Computed values

* β-strontium carbodiimide in R$\bar{3}$m, No. 166: TASK electron band mass 0.83 m₀
* ordered In$_{0.5}$Al$_{0.5}$Sb in R3m, No. 160, keeping the GaAlSb$_{2}$ lattice: GGA-PBE G$_{VRH}$ 23.80 GPa, VRH-averaged elastic modulus E 63.66 GPa, C11 101.8 GPa, C12 49.01 GPa, C13 44.09 GPa